We ran r2SCAN+rVV10 on Na3Cd5 [I-4m2] and found that its magnetization M is 0.0 Bohr magnetons per atom.